formula  space group  case  theory  remark  directional harmonic mean hole mass ⟨1/m_h*⟩⁻¹ [m_0]
ordered Mg0.5Cd0.5GaAlO4  Imm2  -  MS2  -  2.211
Ga3 In2 N9 Sc3 Y1  P31m  -1% uniaxial strain along [1-100]  DFT-PBEsol  doubtful  0.844